* Zn at the Σ3 (111)[1-10] symmetric tilt grain boundary (coherent twin) in fcc Ir, substituting for Ir, 3.12 solute atoms per nm²: r2SCAN min. Zn-Ir interatomic distance, d_min 2.71 Å, Bader charge qB of the Zn impurity 0.68 e, dilation normal to the GB plane relative to the clean GB -0.01 Å